clean Ta(110) surface, surface Ta atom (bonded to 10 Ta, and to 2 Cl and Mo of the adsorbate; 0.1 Å above the adsorbate-free surface's top heavy atom; one of 2 alike) beside intact adsorbed MoCl5, at a coverage of 0.81/nm² | r²SCAN ΔSCF on r²SCAN+rVV10 geometries (remark: its lab check passed, but had no case like this; at best metastable, as a reacted form is lower) | Ta 4f7/2 BE (vs. EF, one-point calibration to experiment) 22.33 eV | EB(Ta 4f7/2) − EB(substrate Ta 4f7/2) 0.76 eV | Ta 4f7/2 initial-state shift vs. the substrate line 0.85 eV | final-state contribution to the Ta 4f7/2 core-level shift relative to the substrate peak -0.09 eV
bare cubic TaN(100), distorted, surface Ta atom (bonded to 5 N, and to N of the adsorbate; 0.5 Å below the adsorbate-free surface's top heavy atom; one of 3 alike) beside intact adsorbed benzotriazole, coverage 0.65 per nm² | r²SCAN ΔSCF on r²SCAN+rVV10 geometries (remark: its lab check passed, but had no case like this; the thin slab distorts; the surface is metastable, as it has a lower form; the slab is probably too thin, so it may be 0.4 eV off; its calibration, in a metal, may not carry over) | Ta 4f7/2 BE (vs. EF, one-point calibration to experiment) 23.94 eV